Simulation summary

Within transition-state theory on optB88-vdW//r2SCAN+rVV10, the reaction O-H* + HfCl4 → O-HfCl3* + HCl at a full inhibitor layer of (dimethylamino)dimethyl(octyl)silane (bound by SiMe2(nOct)(NMe2) + H* → SiC10H23* + C2H7N; 2.8 per nm²) on non-crystalline SiO₂ with 4.1 surface OH groups per square nanometer (1.45 nm² cell, gas at 10 Pa) (remark: not checked against measurements; one patch of a glass that a learned potential made; the slab has a lower form; with estimated vibrations) is found to have a Arrhenius activation energy of the reaction from the adsorbed state (250 °C) of 2.32 eV, a log10 of the rate constant of the reaction from the adsorbed state in s⁻¹ (250 °C) of -10.8, a log10 of the reverse rate constant in s⁻¹ (250 °C) of 12.0 and a log10 of the reaction probability per collision (250 °C) of -20.4.
The reaction O-H* + HfCpCl3 → O-Hf(C5H5)Cl2* + HCl (HfCpCl3 = trichloro(cyclopentadienyl)hafnium) at a full inhibitor layer of aniline (bound by aniline + OH* → C6H6N* + H2O; 4.2 per nm²), less one molecule per cell, on non-crystalline HfO₂ with 6.7 surface OH groups per square nanometer (1.19 nm² cell) was studied in ωB97M-V//r2SCAN+rVV10 (remark: not checked against measurements; from a constrained structure, not a true saddle; one patch of a glass that a learned potential made; the true top may be higher), where its transition-state energy (relative to the separated reactants) equals 0.11 eV, its activation barrier (from the adsorbed state) equals 1.06 eV and its shift of the transition-state energy by the inhibitor (inhibited less uninhibited surface, each at its best site) equals 1.28 eV.
The reaction O-H* + Ru(cymene)(chd) → O-Ru(chd)(cymene·H)* (Ru(cymene)(chd) = (1,3-cyclohexadiene)(p-cymene)ruthenium) on O-terminated TiN(111) with 1 ML O on the sites of the next N layer and H on 1/3 of the O atoms (0.93 nm² cell) was studied in RPBE//r2SCAN+rVV10 (remark: r2SCAN+rVV10 missed its lab check on barriers; crowded by its periodic images; from a constrained structure, not a true saddle), where its activation barrier (from the adsorbed state) equals 1.94 eV.
The reaction [C6H5N]H* + Ru(EtCp)2 → [C6H5N]Ru(EtCp)* + EtCpH (Ru(EtCp)2 = bis(ethylcyclopentadienyl)ruthenium) at a full inhibitor layer of aniline (bound by aniline → C6H6N* + ½ H2; 3.5 per nm²) on tungsten (110) surface with an ordered (2×1) oxygen adlayer in three-fold hollows at half-monolayer coverage (1.70 nm² cell, gas at 10 Pa) was studied in transition-state theory on r2SCAN+rVV10 (remark: not checked against measurements; from a constrained structure, not a true saddle; with estimated vibrations), where its log10 of the prefactor of the reaction from the adsorbed state in s⁻¹ (250 °C) equals 13.5 and its log10 of the rate constant of the reaction from the adsorbed state in s⁻¹ (250 °C) equals -40.2.
Within transition-state theory on optB88-vdW//r2SCAN+rVV10, the reaction Hf(NMe2)4 → C8H23HfN4* + H* (by C-H scission; Hf(NMe2)4 = tetrakis(dimethylamido)hafnium) at a full inhibitor layer of pentanenitrile (bound by BuCN → C5H8N* + ½ H2; 2.5 per nm²) on Ru (0001), bare (1.57 nm² cell, gas at 10 Pa) (remark: not checked against measurements; assumes that the H is carried off; with estimated vibrations) is found to have a log10 of the net rate per site in s⁻¹, ignoring competing reactions (150 °C) of -1.4, a log10 of the net rate per site in s⁻¹, ignoring competing reactions (250 °C) of -2.4 and a log10 of the net rate per site in s⁻¹, ignoring competing reactions (350 °C) of -3.0.
Within transition-state theory on rev-vdW-DF2//r2SCAN+rVV10, the reaction [C5HF6O2]* + Ru(tmm)(CO)3 → [C5HF6O2]Ru(tmm)(CO)2* + CO (Ru(tmm)(CO)3 = tricarbonyl(trimethylenemethane)ruthenium) at a full inhibitor layer of hexafluoroacetylacetone (enol) (bound by Hhfac → C5HO2F6* + ½ H2; 2.7 per nm²) on Cu (111), bare (1.48 nm² cell, gas at 10 Pa) (remark: not checked against measurements; the separated products may be too high; with estimated vibrations) is found to have a Arrhenius activation energy of desorption of the gaseous product (250 °C) of 0.17 eV and a log10 of the rate constant of desorption of the gaseous product in s⁻¹ (250 °C) of 12.9.